## orthorhombic VRb₃Te₂Se₂ (space group Fmm2)
r2SCAN+rVV10 results
number of electrons in occupied 5p states per Te atom: 4.8
occupied Te 5p band center relative to the valence band maximum: -1.18 eV
number of electrons in occupied 4p states per Se atom: 4.8
occupied Se 4p band center relative to the valence band maximum: -1.73 eV

## ZnMnCr2O6 (space group R3)
r2SCAN+U results
number of electrons in occupied 3d states per Zn atom: 9.9
occupied Zn 3d band center relative to the valence band maximum: -5.10 eV
number of electrons in occupied 3d states per Mn atom: 4.8
occupied Mn 3d band center relative to the valence band maximum: -4.50 eV
number of electrons in occupied 3d states per Cr atom: 4.1
occupied Cr 3d band center relative to the valence band maximum: -2.31 eV

## cubic Laves phase Fe₂Np
r2SCAN meta-GGA results
number of electrons in occupied 6d states per Np atom: 2.9
normalized first moment of the occupied Np 6d projected density of states about E_F: -2.80 eV
number of electrons in occupied 5f states per Np atom: 4.1
normalized first moment of the occupied Np 5f projected density of states about E_F: -1.11 eV
number of electrons in occupied 3d states per Fe atom: 6.7
normalized first moment of the occupied Fe 3d projected density of states about E_F: -2.65 eV

## monoclinic Tl₂KRbBr₄ (space group P2/m)
r2SCAN+rVV10 results
number of electrons in occupied 4p states per Rb atom: 6.0
occupied Rb 4p band center relative to the valence band maximum: -9.42 eV
number of electrons in occupied 3p states per K atom: 6.0
occupied K 3p band center relative to the valence band maximum: -12.31 eV
number of electrons in occupied 6s states per Tl atom: 2.0
occupied Tl 6s band center relative to the valence band maximum: -3.31 eV

## orthorhombic SnPt₃Ba₃ (space group Cmcm)
r2SCAN meta-GGA results
number of electrons in occupied 5p states per Ba atom: 6.0
normalized first moment of the occupied Ba 5p projected density of states about E_F: -13.91 eV
number of electrons in occupied 5d states per Pt atom: 9.3
normalized first moment of the occupied Pt 5d projected density of states about E_F: -2.90 eV
number of electrons in occupied 5s states per Sn atom: 1.6
normalized first moment of the occupied Sn 5s projected density of states about E_F: -7.37 eV

## rhombohedral Ag₅Mg₁₂Sr₂ (space group R-3m)
r2SCAN meta-GGA results
number of electrons in occupied 4d states per Ag atom: 9.9
normalized first moment of the occupied Ag 4d projected density of states about E_F: -5.16 eV

## Ni5CuGa2 (space group Pbam)
r2SCAN meta-GGA results
number of electrons in occupied 3d states per Ni atom: 8.9
normalized first moment of the occupied Ni 3d projected density of states about E_F: -1.77 eV
number of electrons in occupied 3d states per Cu atom: 9.7
normalized first moment of the occupied Cu 3d projected density of states about E_F: -3.19 eV
number of electrons in occupied 4s states per Ga atom: 1.3
normalized first moment of the occupied Ga 4s projected density of states about E_F: -7.35 eV

## monoclinic Sr₂K₄SiP₄ (space group Cc)
r2SCAN+rVV10 results
number of electrons in occupied 3p states per K atom: 6.0
occupied K 3p band center relative to the valence band maximum: -14.34 eV
number of electrons in occupied 3p states per Si atom: 2.5
number of electrons in occupied 3p states per P atom: 4.6
occupied P 3p band center relative to the valence band maximum: -1.17 eV

## Y4GaS2 (space group Cmcm)
r2SCAN meta-GGA results
number of electrons in occupied 3p states per S atom: 4.6
normalized first moment of the occupied S 3p projected density of states about E_F: -5.23 eV

## orthorhombic ZrMnBa₂Te₅ (space group Cmc2₁)
r2SCAN+rVV10 results
number of electrons in occupied 5p states per Ba atom: 6.0
occupied Ba 5p band center relative to the valence band maximum: -13.11 eV
number of electrons in occupied 3d states per Mn atom: 5.4
occupied Mn 3d band center relative to the valence band maximum: -2.94 eV
number of electrons in occupied 4d states per Zr atom: 2.7
number of electrons in occupied 5s states per Te atom: 1.8

## Na2TiSi4O11·2H2O (space group P21/c)
r2SCAN meta-GGA results
number of electrons in occupied 2p states per O atom: 5.1
occupied O 2p band center relative to the valence band maximum: -2.61 eV

## orthorhombic PtCs₂Sb₂ (space group Cmcm)
r2SCAN+rVV10 results
number of electrons in occupied 5p states per Sb atom: 3.8
occupied Sb 5p band center relative to the valence band maximum: -1.89 eV

## monoclinic C₉H₁₁AlN₂ (space group C2/m)
r2SCAN+rVV10 results
number of electrons in occupied 2p states per C atom: 3.0
occupied C 2p band center relative to the valence band maximum: -4.42 eV

## monoclinic MnS₂O₈ (space group C2/m)
r2SCAN+U+rVV10 results
number of electrons in occupied 3d states per Mn atom: 4.8
occupied Mn 3d band center relative to the valence band maximum: -3.93 eV
number of electrons in occupied 3p states per S atom: 1.2
occupied S 3p band center relative to the valence band maximum: -5.97 eV
number of electrons in occupied 2p states per O atom: 4.8
occupied O 2p band center relative to the valence band maximum: -2.86 eV

## Na3Fe(NH3)(CN)5·7H2O (space group P-1)
r2SCAN+rVV10 results
number of electrons in occupied 2p states per N atom: 3.8
occupied N 2p band center relative to the valence band maximum: -3.86 eV
number of electrons in occupied 1s states per H atom: 0.4
occupied H 1s band center relative to the valence band maximum: -7.72 eV

## orthorhombic Zn₅Au₂Sr (space group Immm)
r2SCAN meta-GGA results
number of electrons in occupied 5d states per Au atom: 9.8
normalized first moment of the occupied Au 5d projected density of states about E_F: -5.03 eV
number of electrons in occupied 3d states per Zn atom: 10
normalized first moment of the occupied Zn 3d projected density of states about E_F: -7.49 eV

## Ba3Sc2Bi4 (space group C2/m)
r2SCAN+rVV10 results
number of electrons in occupied 5p states per Ba atom: 6.0
normalized first moment of the occupied Ba 5p projected density of states about E_F: -14.25 eV
number of electrons in occupied 3d states per Sc atom: 1.7
normalized first moment of the occupied Sc 3d projected density of states about E_F: -1.93 eV
number of electrons in occupied 6s states per Bi atom: 1.8
normalized first moment of the occupied Bi 6s projected density of states about E_F: -10.62 eV

## orthorhombic Pd₆Ti₅Zr (space group Cmmm)
r2SCAN meta-GGA results
number of electrons in occupied 4d states per Zr atom: 3.1
normalized first moment of the occupied Zr 4d projected density of states about E_F: -2.43 eV
number of electrons in occupied 3d states per Ti atom: 2.8
normalized first moment of the occupied Ti 3d projected density of states about E_F: -1.76 eV
number of electrons in occupied 4d states per Pd atom: 9.2
normalized first moment of the occupied Pd 4d projected density of states about E_F: -3.82 eV

## orthorhombic Cu₅K₂Te₅ (space group Cmcm)
r2SCAN+rVV10 results
number of electrons in occupied 3p states per K atom: 6.0
normalized first moment of the occupied K 3p projected density of states about E_F: -14.73 eV
number of electrons in occupied 3d states per Cu atom: 9.8
normalized first moment of the occupied Cu 3d projected density of states about E_F: -2.72 eV
number of electrons in occupied 5s states per Te atom: 1.8
normalized first moment of the occupied Te 5s projected density of states about E_F: -11.61 eV

## LiYbS2 (space group R-3m)
r2SCAN meta-GGA results
number of electrons in occupied 5d states per Yb atom: 2.0
number of electrons in occupied 4f states per Yb atom: 13.2
normalized first moment of the occupied Yb 4f projected density of states about E_F: -1.70 eV
number of electrons in occupied 3p states per S atom: 4.8
normalized first moment of the occupied S 3p projected density of states about E_F: -1.91 eV

## PdPt9In2 (space group P4/mmm)
r2SCAN meta-GGA results
number of electrons in occupied 5p states per In atom: 2.1
normalized first moment of the occupied In 5p projected density of states about E_F: -4.86 eV

## monoclinic FeAsS (space group P2₁/c)
r2SCAN meta-GGA results
number of electrons in occupied 3d states per Fe atom: 7.0
occupied Fe 3d band center relative to the valence band maximum: -1.46 eV
number of electrons in occupied 4s states per As atom: 1.7
occupied As 4s band center relative to the valence band maximum: -10.53 eV
number of electrons in occupied 4p states per As atom: 3.3
occupied As 4p band center relative to the valence band maximum: -3.33 eV

## orthorhombic Zn₂AuAgCa (space group Imm2)
r2SCAN meta-GGA results
number of electrons in occupied 4d states per Ag atom: 9.9
normalized first moment of the occupied Ag 4d projected density of states about E_F: -5.09 eV
number of electrons in occupied 5d states per Au atom: 9.8
normalized first moment of the occupied Au 5d projected density of states about E_F: -4.89 eV
number of electrons in occupied 3d states per Zn atom: 10
normalized first moment of the occupied Zn 3d projected density of states about E_F: -7.57 eV

## orthorhombic TiZnCsOF₅ (space group Imma)
r2SCAN meta-GGA results
number of electrons in occupied 5p states per Cs atom: 6.0
occupied Cs 5p band center relative to the valence band maximum: -5.86 eV
number of electrons in occupied 3d states per Zn atom: 10
occupied Zn 3d band center relative to the valence band maximum: -3.20 eV
number of electrons in occupied 3d states per Ti atom: 1.8
occupied Ti 3d band center relative to the valence band maximum: -3.16 eV